Computed values

We ran DFT (r2SCAN) on HfTi2C2 [R-3m] and found that its bulk elastic modulus is 162 GPa.

We ran DFT (r2SCAN) on LiZr2Ge2PS [P4/nmm] and found that its bulk elastic modulus is 109 GPa.

When half-Heusler HfPtGe [F-43m] is calculated with DFT (r2SCAN), the bulk elastic modulus is 164 GPa.

We ran DFT (r2SCAN) on Ag4CdO5 [I4/m] and found that its bulk elastic modulus is 150 GPa.